First-principles data

## CoNiBeSi [F$\bar{4}$3m]
BEEF-vdW results
D$_{calc}$: 6.44 g/cm³
decomposition energy ΔE$_{d}$ (compound minus competing phases): 34 meV per atom
DOS at the Fermi level: 0.53 per eV per atom

## LaCu$_{3}$O$_{4}$ [Pm$\bar{3}$n]
PBEsol results
D$_{calc}$: 7.04 g/cm³
decomposition energy ΔE$_{d}$ (compound minus competing phases): 33 meV per atom
DOS at the Fermi level: 0.45 per eV per atom

## pyrochlore dysprosium dititanate
r2SCAN results
D$_{calc}$: 6.89 g/cm³
decomposition energy ΔE$_{d}$ (compound minus competing phases): 13 meV per atom
observed: density 6870 kg/m³, or 6.87 g/cm³

## LiAgSc2O4 [P-3m1]
r2SCAN results
D$_{calc}$: 4.69 g/cm³
decomposition energy ΔE$_{d}$ (compound minus competing phases): 28 meV per atom
cohesive energy of the solid: 5.82 eV atom⁻¹

## CdInPSe [R3m]
r2SCAN+rVV10 results
D$_{calc}$: 5.22 g/cm³
decomposition energy ΔE$_{d}$ (compound minus competing phases): 18 meV per atom
cohesive energy of the solid: 3.08 eV atom⁻¹

## Sr$_{3}$HfTiGeO$_{9}$ [P3m1]
r2SCAN results
D$_{calc}$: 6.40 g/cm³
decomposition energy ΔE$_{d}$ (compound minus competing phases): 16 meV per atom
cohesive energy of the solid: 6.25 eV atom⁻¹

## Al$_{4}$Nb$_{3}$O$_{14}$ [P$\bar{1}$]
r2SCAN results
D$_{calc}$: 4.69 g/cm³
decomposition energy ΔE$_{d}$ (compound minus competing phases): 79 meV per atom
cohesive energy of the solid: 6.46 eV atom⁻¹

## hexagonal lanthanum oxysulphide
r2SCAN results
D$_{calc}$: 5.72 g/cm³
decomposition energy ΔE$_{d}$ (compound minus competing phases): -121 meV per atom
cohesive energy of the solid: 6.75 eV atom⁻¹
observed: density 5.77 g/cm³